First-principles data

SbB3O6 (C2, #5) by r²SCAN (remark: signs depend on the cell's orientation) → piezoelectric matrix element d34 (strain-charge form) -26.6 pC/N, piezoelectric matrix element d36 (strain-charge form) -3.5 pC/N
Ca3Cr2O8 (C2) by r2SCAN+U and HSE06 (remark: signs depend on the cell's orientation) → piezoelectric matrix element d14 (strain-charge form) 1.3 pC/N, piezoelectric matrix element d16 (strain-charge form) 22.4 pC/N, piezoelectric matrix element d21 (strain-charge form) 11.2 pC/N, piezoelectric matrix element d22 (strain-charge form) -8.6 pC/N, piezoelectric matrix element d23 (strain-charge form) -1.3 pC/N, piezoelectric matrix element d25 (strain-charge form) 9.4 pC/N
Mn2SiO3(OH)2·H2O (Pca21) by r2SCAN+U+rVV10 and HSE06 (remark: signs depend on the cell's orientation) → piezoelectric matrix element d15 (strain-charge form) 5.0 pC/N, piezoelectric matrix element d24 (strain-charge form) 2.9 pC/N, piezoelectric matrix element d31 (strain-charge form) 2.0 pC/N, piezoelectric matrix element d32 (strain-charge form) 1.5 pC/N, piezoelectric matrix element d33 (strain-charge form) 0.4 pC/N
Sr2ZnSb2 (Cmc21) by r2SCAN+rVV10 and r2SCAN (remark: signs depend on the cell's orientation) → piezoelectric matrix element d15 (strain-charge form) -1.5 pC/N, piezoelectric matrix element d24 (strain-charge form) -14.4 pC/N, piezoelectric matrix element d31 (strain-charge form) -7.2 pC/N, piezoelectric matrix element d32 (strain-charge form) -22.3 pC/N, piezoelectric matrix element d33 (strain-charge form) 41.4 pC/N
BaLaMnNbO6 (P1, #1) by r2SCAN+U and HSE06 (remark: signs depend on the cell's orientation) → piezoelectric matrix element d21 (strain-charge form) -3.2 pC/N, piezoelectric matrix element d22 (strain-charge form) 6.6 pC/N, piezoelectric matrix element d23 (strain-charge form) 0.4 pC/N, piezoelectric matrix element d24 (strain-charge form) -4.6 pC/N, piezoelectric matrix element d25 (strain-charge form) -0.5 pC/N, piezoelectric matrix element d26 (strain-charge form) 0.4 pC/N
ordered Cd0.2Zn0.8Se (I-4m2, #119) by r²SCAN (remark: signs depend on the cell's orientation) → piezoelectric matrix element d15 (strain-charge form) -2.1 pC/N, piezoelectric matrix element d31 (strain-charge form) -0.4 pC/N
K6HgSe4 (P6_3mc, #186) by r2SCAN+rVV10 and r2SCAN (remark: signs depend on the cell's orientation) → piezoelectric matrix element d15 (strain-charge form) 4.9 pC/N, piezoelectric matrix element d31 (strain-charge form) 12.8 pC/N, piezoelectric matrix element d33 (strain-charge form) -37.4 pC/N
LaHfSbO6 (P312, #149) by r²SCAN (remark: signs depend on the cell's orientation) → piezoelectric matrix element d14 (strain-charge form) -3.0 pC/N, piezoelectric matrix element d22 (strain-charge form) 1.5 pC/N
ordered ZnTe0.125Se0.875 (F-43m, #216) by r²SCAN (remark: signs depend on the cell's orientation) → piezoelectric matrix element d14 (strain-charge form) 0.6 pC/N
Ge3Si13 (P1) by r²SCAN (remark: signs depend on the cell's orientation) → piezoelectric matrix element d11 (strain-charge form) 0.0 pC/N, piezoelectric matrix element d12 (strain-charge form) 0.0 pC/N, piezoelectric matrix element d13 (strain-charge form) 0.0 pC/N, piezoelectric matrix element d14 (strain-charge form) 0.0 pC/N, piezoelectric matrix element d15 (strain-charge form) 0.0 pC/N, piezoelectric matrix element d16 (strain-charge form) 0.0 pC/N
BaMnF4 (Cmc2_1, #36) by PBEsol+U (remark: signs depend on the cell's orientation) → piezoelectric matrix element d15 (strain-charge form) -0.1 pC/N, piezoelectric matrix element d24 (strain-charge form) 22.0 pC/N, piezoelectric matrix element d31 (strain-charge form) 4.8 pC/N, piezoelectric matrix element d32 (strain-charge form) 4.2 pC/N, piezoelectric matrix element d33 (strain-charge form) -13.5 pC/N
CuV3O8 (Cm, #8) by PBEsol+U (remark: signs depend on the cell's orientation) → piezoelectric matrix element d31 (strain-charge form) -14.0 pC/N, piezoelectric matrix element d32 (strain-charge form) 4.6 pC/N, piezoelectric matrix element d33 (strain-charge form) 17.1 pC/N, piezoelectric matrix element d35 (strain-charge form) 0.1 pC/N
VSbO4 (I4_1md, #109) by r2SCAN+U and HSE06 (remark: signs depend on the cell's orientation) → piezoelectric matrix element d15 (strain-charge form) -1.5 pC/N, piezoelectric matrix element d31 (strain-charge form) 0.0 pC/N, piezoelectric matrix element d33 (strain-charge form) 0.4 pC/N
YBi(AsO4)2 (I-4m2, #119) by r²SCAN (remark: signs depend on the cell's orientation) → piezoelectric matrix element d15 (strain-charge form) 7.7 pC/N, piezoelectric matrix element d31 (strain-charge form) 2.7 pC/N
Mg2FeTeO6 (P1, #1) by r2SCAN+U and HSE06 (remark: signs depend on the cell's orientation) → piezoelectric matrix element d21 (strain-charge form) 1.1 pC/N, piezoelectric matrix element d22 (strain-charge form) -0.6 pC/N, piezoelectric matrix element d23 (strain-charge form) -0.3 pC/N, piezoelectric matrix element d24 (strain-charge form) 0.4 pC/N, piezoelectric matrix element d25 (strain-charge form) -0.8 pC/N, piezoelectric matrix element d26 (strain-charge form) 0.8 pC/N
Sr2InTiS5 (Cmc21) by r2SCAN and HSE06 (remark: signs depend on the cell's orientation) → piezoelectric matrix element d15 (strain-charge form) 6.8 pC/N, piezoelectric matrix element d24 (strain-charge form) 5.8 pC/N, piezoelectric matrix element d31 (strain-charge form) -1.0 pC/N, piezoelectric matrix element d32 (strain-charge form) 0.1 pC/N, piezoelectric matrix element d33 (strain-charge form) 9.5 pC/N
MnCr2Se2S2 (F-43m) by r2SCAN and HSE06 (remark: signs depend on the cell's orientation) → piezoelectric matrix element d14 (strain-charge form) 0.4 pC/N
ZnBeTe2 (Cm, #8) by r2SCAN+rVV10 and r2SCAN (remark: signs depend on the cell's orientation) → piezoelectric matrix element d11 (strain-charge form) -1.2 pC/N, piezoelectric matrix element d12 (strain-charge form) 0.5 pC/N, piezoelectric matrix element d13 (strain-charge form) 0.8 pC/N, piezoelectric matrix element d15 (strain-charge form) -1.0 pC/N, piezoelectric matrix element d24 (strain-charge form) 2.8 pC/N, piezoelectric matrix element d26 (strain-charge form) 1.6 pC/N
BaAg2SiTeSe3 (P1, #1) by r2SCAN+rVV10 and r2SCAN (remark: signs depend on the cell's orientation) → piezoelectric matrix element d31 (strain-charge form) -5.7 pC/N, piezoelectric matrix element d32 (strain-charge form) 1.5 pC/N, piezoelectric matrix element d33 (strain-charge form) 1.5 pC/N, piezoelectric matrix element d34 (strain-charge form) 0.7 pC/N, piezoelectric matrix element d35 (strain-charge form) -4.3 pC/N, piezoelectric matrix element d36 (strain-charge form) -11.1 pC/N
Ca4Bi2Te (I-42d, #122) by r2SCAN+rVV10 and r2SCAN (remark: signs depend on the cell's orientation) → piezoelectric matrix element d14 (strain-charge form) 9.9 pC/N, piezoelectric matrix element d36 (strain-charge form) 11.4 pC/N
CuInSiS4 (I-4) by r²SCAN (remark: signs depend on the cell's orientation) → piezoelectric matrix element d14 (strain-charge form) 4.2 pC/N, piezoelectric matrix element d15 (strain-charge form) 2.1 pC/N, piezoelectric matrix element d31 (strain-charge form) 3.9 pC/N, piezoelectric matrix element d36 (strain-charge form) 12.5 pC/N
CuCoTeO6 (Pc, #7) by r2SCAN+U and HSE06 (remark: signs depend on the cell's orientation) → piezoelectric matrix element d11 (strain-charge form) -1.3 pC/N, piezoelectric matrix element d12 (strain-charge form) 1.8 pC/N, piezoelectric matrix element d13 (strain-charge form) 0.0 pC/N, piezoelectric matrix element d15 (strain-charge form) 1.2 pC/N, piezoelectric matrix element d24 (strain-charge form) 1.5 pC/N, piezoelectric matrix element d26 (strain-charge form) 0.2 pC/N
Ba2MgSi2O7 (P-421m) by r²SCAN (remark: signs depend on the cell's orientation) → piezoelectric matrix element d14 (strain-charge form) 1.5 pC/N, piezoelectric matrix element d36 (strain-charge form) -2.7 pC/N
BaSrMgAs2 (Cmc2_1, #36) by r2SCAN+rVV10 and r2SCAN (remark: signs depend on the cell's orientation) → piezoelectric matrix element d15 (strain-charge form) 1.7 pC/N, piezoelectric matrix element d24 (strain-charge form) 12.1 pC/N, piezoelectric matrix element d31 (strain-charge form) 0.5 pC/N, piezoelectric matrix element d32 (strain-charge form) 13.6 pC/N, piezoelectric matrix element d33 (strain-charge form) -19.7 pC/N
ordered SnSe0.25S0.75 (Pm, #6) by r2SCAN+rVV10 and r2SCAN (remark: signs depend on the cell's orientation) → piezoelectric matrix element d31 (strain-charge form) -6.5 pC/N, piezoelectric matrix element d32 (strain-charge form) 0.7 pC/N, piezoelectric matrix element d33 (strain-charge form) 8.5 pC/N, piezoelectric matrix element d35 (strain-charge form) 2.0 pC/N
Ba3La4O9 (R3) by r²SCAN (remark: signs depend on the cell's orientation) → piezoelectric matrix element d11 (strain-charge form) 2.6 pC/N, piezoelectric matrix element d14 (strain-charge form) 5.4 pC/N, piezoelectric matrix element d15 (strain-charge form) -8.7 pC/N, piezoelectric matrix element d22 (strain-charge form) -0.2 pC/N, piezoelectric matrix element d31 (strain-charge form) 2.2 pC/N, piezoelectric matrix element d33 (strain-charge form) -8.0 pC/N
Gd5Mo2O12 (P1) by r2SCAN+U and HSE06 (remark: signs depend on the cell's orientation) → piezoelectric matrix element d11 (strain-charge form) -2.0 pC/N, piezoelectric matrix element d12 (strain-charge form) -1.1 pC/N, piezoelectric matrix element d13 (strain-charge form) 1.9 pC/N, piezoelectric matrix element d14 (strain-charge form) -2.6 pC/N, piezoelectric matrix element d15 (strain-charge form) 0.9 pC/N, piezoelectric matrix element d16 (strain-charge form) -0.9 pC/N
ZrSiTe4 (Cmc2_1, #36) by r2SCAN+rVV10 and r2SCAN (remark: signs depend on the cell's orientation) → piezoelectric matrix element d15 (strain-charge form) 4.1 pC/N, piezoelectric matrix element d24 (strain-charge form) 12.6 pC/N, piezoelectric matrix element d31 (strain-charge form) -2.6 pC/N, piezoelectric matrix element d32 (strain-charge form) 8.2 pC/N, piezoelectric matrix element d33 (strain-charge form) 2.6 pC/N
Ba3MgMo2O9 (C2, #5) by r2SCAN+U and HSE06 (remark: signs depend on the cell's orientation) → piezoelectric matrix element d34 (strain-charge form) -3.0 pC/N, piezoelectric matrix element d36 (strain-charge form) 2.9 pC/N
CoV5O12 (P1) by r2SCAN+U and HSE06 (remark: signs depend on the cell's orientation) → piezoelectric matrix element d31 (strain-charge form) 0.7 pC/N, piezoelectric matrix element d32 (strain-charge form) 0.9 pC/N, piezoelectric matrix element d33 (strain-charge form) -3.2 pC/N, piezoelectric matrix element d34 (strain-charge form) 1.5 pC/N, piezoelectric matrix element d35 (strain-charge form) -0.6 pC/N, piezoelectric matrix element d36 (strain-charge form) 0.5 pC/N
CuBS2 (P2_1, #4) by r²SCAN (remark: signs depend on the cell's orientation) → piezoelectric matrix element d34 (strain-charge form) -17.5 pC/N, piezoelectric matrix element d36 (strain-charge form) -0.4 pC/N
Sr2MnTiO5 (Ima2) by r2SCAN+U and HSE06 (remark: signs depend on the cell's orientation) → piezoelectric matrix element d15 (strain-charge form) -6.5 pC/N, piezoelectric matrix element d24 (strain-charge form) 12.6 pC/N, piezoelectric matrix element d31 (strain-charge form) -20.6 pC/N, piezoelectric matrix element d32 (strain-charge form) 13.2 pC/N, piezoelectric matrix element d33 (strain-charge form) 15.3 pC/N